Computed values

compound & symmetry & method & remark & mixing enthalpy with respect to P4/ncc WS3 and P4/ncc MoS3 [meV/atom] \\
\hline
ordered Mo0.5W0.5S3 & P4cc & DFT (LDA) & doubtful: it includes the strain energy of another functional's geometry & -0.333 \\